Computed values

Crystal & Space group & Case & Method & Result \\
\hline
monoclinic AlB2N2P & Cm & - & DFT (LDA) & theoretical E_g^dir 1.401 eV \\
FePb2 & Pnnm & on the lattice of FeSb2 & DFT (r2SCAN) & electronic density of states near the Fermi level (within about 0.2 eV) 0.491 states/eV per atom; spin polarization ratio near the Fermi energy -31.47 %; largest atomic spin magnetic moment 1.774 μB \\